DFT results

When a Sb substitutional on Pb (SbPb) in monoclinic MgPbBr4 (P2/m) (site fraction 1/4) is calculated with rVV10, the substitution energy is 2.20 eV.